{"compound": "product complex of the vapor-phase ligand redistribution HfH₃F + SiH₄ → HfH₄ + SiH₃F", "system": "singlet", "method": "PW6B95-D3(BJ)//ωB97X-D3(BJ)", "remark": "not checked against measurements", "ΔH(298 K) relative to separated reactants [kJ mol⁻¹]": 63.3}
{"compound": "gas-phase Mo(CH₂CHCH₂)₄···Zn(C₂H₅)₂ adduct formed prior to ligand exchange to Mo(CH₂CHCH₂)₃(C₂H₅) and Zn(CH₂CHCH₂)(C₂H₅)", "system": "singlet", "method": "PW6B95-D3(BJ)//ωB97X-D3(BJ)", "remark": "not checked against measurements", "ΔH(298 K) relative to separated reactants [kJ mol⁻¹]": -23.3}